Calculated properties

Within r2SCAN-L, AgPdZn3 (C2/c) is found to have an average volume per atom of 15 Å³/atom.

BaCu3O4 (Cmmm) (+3% uniaxial strain along [001]) was studied in CHGNet 0.3.0 (machine-learned potential), where its E_strain equals 1.575 meV/atom and its uniaxial normal stress (compression negative) equals 1.073 GPa.

B19 IrW (ε_biax = -0.75% in the (010) plane) was studied in LDA, where its density of states within about 0.2 eV of the Fermi energy equals 0.609 states/eV per atom and its Fermi velocity averaged over the Fermi surface equals 5.897 10⁵ m/s.

ordered Na0.5Rb0.5BiSe2 (C2) was studied in PBEsol+D3(BJ) (remark: doubtful), where its harmonic mean of the directional hole effective masses equals 1.289 m0.

Within r2SCAN, Al4In3P4As3 (R3m) is found to have a unit-cell edge length a of 4.053 Å, a unit-cell parameter c of 70.03 Å, a density ρ of 4.007 g cm⁻³ and a mean nearest-neighbor separation of 2.457 Å.

Within PBEsol, MgInAl (Imma) is found to have an enthalpy of formation of 0.1 eV/atom.

Within PBEsol, Al4Ni2TaTi (Pmm2) (uniaxial strain ∥ [001]: -3%) is found to have an average volume per atom of 14 Å³/atom.

Within PBEsol, Ga3In4N7 (R3m) is found to have a softest optical mode frequency at q = 0 (negative if unstable) of 42.14 1/cm, a mean κ_lat (T = 300 K) of 49.75 W/mK, a phonon thermal conductivity κph in the plane normal to c at 300 K of 56.65 W/mK, a c-axis component of the lattice thermal conductivity tensor at 300 K of 35.97 W/mK and a mean κ_lat of the monoisotopic crystal at T = 300 K of 51.48 W/mK.

Within rVV10, In2Sc3Lu2N7 (R3m) is found to have a calculated minimum vertical band gap of 1.189 eV.

NaTe (Pbam) was studied in r2SCAN, where its average volume per atom equals 29 Å³/atom.

AgFeO4 (I-4) was studied in PBEsol (remark: doubtful), where its enthalpy of formation equals -0.6 eV/atom.

Li3PTeSe3 (Cm) was studied in MACE-MPA-0 (machine-learned potential), where its arithmetic mean of the Voigt and Reuss shear moduli equals 8.39 GPa, its Young's modulus (Voigt–Reuss–Hill average) equals 22.38 GPa, its ν_VRH equals 0.334, its aggregate compressional wave velocity VP equals 3.146 km/s, its shear sound speed (polycrystalline) equals 1.571 km/s and its θD from elastic constants equals 178.5 K.

Within HLE16, LiCaN (P42/mmc) is found to have a harmonic mean of the directional hole effective masses of 0.997 m0.

InSbGeTe4 (R3m) (ε_biax = -1% in the (0001) plane) was studied in r2SCAN+rVV10, where its average volume per atom equals 30 Å³/atom.

Within HSE06, GePb3C3Sn (Amm2) is found to have a density of states within about 0.2 eV of the Fermi energy of 0.090 states/eV per atom.

TiNbHfN3 (P312) was studied in PBEsol, where its softest optical mode frequency at q = 0 (negative if unstable) equals 132.8 1/cm.

Cu4BaSb2 (Cmmm) was studied in r2SCAN (remark: without LO-TO splitting), where its maximum zone-center phonon frequency (no LO-TO splitting) equals 225 1/cm.

Ag3Pt (Pm-3m) (ε_biax = +2% in the (111) plane) was studied in HSE12s (remark: without LO-TO splitting), where its maximum zone-center phonon frequency (no LO-TO splitting) equals 165 1/cm.

Within PET-OMAD-S (machine-learned potential), In2GaBBi2Sb2 (Pmm2) is found to have a bulk modulus B0 of 46 GPa.

VBrCl (P3m1) was studied in r2SCAN+D3(BJ) (remark: not the ground state), where its calculated E_gap equals 2.2 eV.

Experiment gives unstrained LiNbO3 (trigonal, R3c) a band gap of 4.0 eV. Within HSE06, ilmenite-type lithium niobate (+2% biaxial strain parallel to (11-20), zero out-of-plane strain) is found to have a calculated E_gap of 5.6 eV.

WTa2B2 (P4/mbm) was studied in revTPSS, where its enthalpy of formation equals -0.7 eV/atom.

Within r2SCAN, InAuSn (I4/mmm) is found to have a density of states within about 0.2 eV of the Fermi energy of 0.425 states/eV per atom.

Within r2SCAN, GaNiAu2 (P4/mmm) is found to have an enthalpy of formation of -0.1 eV/atom.

Within r2SCAN, Si5Ge (I-4m2) is found to have a density ρ of 2.876 g cm⁻³, a mean nearest-neighbor separation of 2.364 Å, a unit-cell edge length a of 3.871 Å, a unit-cell parameter c of 16.42 Å and an average nearest-neighbor distance at the 4-coordinate Ge site of 2.391 Å.

Within WC, Ni5Ta (P-62m) (under uniaxial strain of -4.5% in the [0001] direction, other dimensions fixed) is found to have a density of states within about 0.2 eV of the Fermi energy of 0.706 states/eV per atom.

Within HSE06, Ga2Zr2La (I4/mmm) is found to have a density of states within about 0.2 eV of the Fermi energy of 0.960 states/eV per atom.

Measurements on SiSe2 (phase not stated) find a cohesive energy of 3.61 eV per atom (heats of formation). SiSe2 (silicon diselenide) (Ibam) was studied in AFQMC, where its E_coh equals 3.832 eV/atom.

Within HSE06, Cd5Se4Te (R3m) is found to have a density ρ of 5.529 g cm⁻³, a mean nearest-neighbor separation of 2.674 Å, a unit-cell edge length a of 4.403 Å, a unit-cell parameter c of 53.96 Å and an average nearest-neighbor distance at the 4-coordinate Cd site of 2.698 Å.

InAuI4 (I-4) was studied in MACE-MPA-0 (machine-learned potential), where its average volume per atom equals 47 Å³/atom.

Sn2ZrS3Se3 (P3m1) was studied in GW (G₀W₀@r2SCAN), where its calculated E_gap equals 1.0 eV.

PtCu3 (R-3m) was studied in PBEsol, where its density of states within about 0.2 eV of the Fermi energy equals 0.416 states/eV per atom and its Fermi velocity averaged over the Fermi surface equals 6.831 10⁵ m/s.